Calculated properties

SrCaZr2O6 (space group R-3) by DFT-HSE06 → theoretical band-gap energy 6.48 eV
Cs3KLi2(PO4)2 (space group P21/m) by DFT-HSE06 → theoretical direct band gap 6.27 eV